r²SCAN predicts that RbKAgSb (space group Ama2, orthorhombic) has a hole mass (harmonic mean over directions) of 1.727 m_e, a highest zone-centre vibration of the computed cell of 189.0 cm⁻¹ and an energy of mixing from Rb2AgSb and K2AgSb in the Cmcm structure of 5.368 meV/atom.
r²SCAN predicts that Co₄Sb₃AsS₄ (space group P1, triclinic) (remark: doubtful) has a hole mass (harmonic mean over directions) of 0.539 m_e.
r²SCAN+D3(BJ) predicts that BaSrV₂O₇ (space group C2, monoclinic) has a hole mass (harmonic mean over directions) of 3.136 m_e and a highest zone-centre vibration of the computed cell of 918.3 cm⁻¹.
r²SCAN predicts that KBeAs (space group P6̄m2, hexagonal) (remark: doubtful) has a hole mass (harmonic mean over directions) of 0.371 m_e.
vdW-DF2 predicts that Cu2TeI6 (space group R-3) (remark: doubtful) has a hole mass (harmonic mean over directions) of 0.607 m_e.
r²SCAN+SOC gives Ge3S5Se (space group R3) a hole mass (harmonic mean over directions) of 0.512 m_e.
HSE gives In₇P₂As₂Sb₃ (space group I4̄m2, tetragonal) (remark: doubtful: the gap is so narrow that the bands may be inverted) a hole mass (harmonic mean over directions) of 0.056 m_e.
DFT-LDA predicts that Rb2SnBrI3 (space group Immm) has a hole mass (harmonic mean over directions) of 0.089 m_e.
HSE predicts that NaBaSrO₆I (space group F4̄3m, cubic) (remark: doubtful) has a hole mass (harmonic mean over directions) of 1.683 m_e.
GGA-PBEsol predicts that Pb₂ScTaO₆ (lead scandium tantalum oxide) (space group P4/mmm, tetragonal) (remark: doubtful) has a hole mass (harmonic mean over directions) of 0.487 m_e.
revTPSS gives half-Heusler ZrRuTe a hole mass (harmonic mean over directions) of 0.705 m_e.
DFT-LDA gives ZnCdGeSe₄ (space group I4̄, tetragonal) a hole mass (harmonic mean over directions) of 0.274 m_e, a shear modulus (Hill average) of 18.66 GPa, a Young's modulus (Hill average) of 48.24 GPa, a highest zone-centre vibration of the computed cell of 276.1 cm⁻¹, an energy of mixing from Cd2GeSe4 and Zn2GeSe4 in the I-42m structure of 1.465 meV/atom and a Poisson's ratio (Hill average) of 0.293.